Compound & Symmetry & System & Functional & Conduction band minimum below the vacuum level [eV] \\
\hline
(100) Ge$_2$Si surface & Imma & 7.9 Å film, hydrogen-capped & DFT (r2SCAN) & 3.19 \\